Q: What does r2SCAN+SOC give for Hf2WAl3 (No. 166)?
A: The heat of formation is -0.40 eV per atom.

Task: estimate the r²SCAN result for a (11-20)-oriented surface of CoAgCu2 (No. 160) (t_film = 6.5 Å).
Answer: electron work function 4.24 eV